According to HSE06-D3(BJ)//r²SCAN+rVV10, the reaction O-H* + HfCl4 → O-HfCl3* + HCl at a full inhibitor layer of phenylphosphonic acid (bound by PhPO3H2 + OH* → PC6H5O3* + H* + H2O; 3.3 per nm²), less one molecule per cell, on OH-terminated amorphous HfO₂ (6.7 OH nm⁻²) (supercell area of 1.19 nm²) (remark: not checked against measurements; one patch of a glass that a learned potential made) has an overall reaction energy, separated reactants to separated products of -0.82 eV.
At the transition-state theory on r²SCAN+rVV10 level, the reaction Ru(EtCp)* + H2 → RuH(EtCp)* + H* (with that H on an atom that held the fragment) on amorphous SiO2 with 4.1 OH per nm², carrying the product of O-H* + Ru(EtCp)(NC4H4) → O-Ru(EtCp)* + pyrrole (1.45 nm² cell, gas at 10 Pa) (remark: not checked against measurements; no saddle was found; one patch of a glass that a learned potential made; the precursor's own reaction is doubtful; the slab has a lower form) shows a lg(r_f / s⁻¹) per site, reverse reaction excluded, T = 250 °C of -2.9.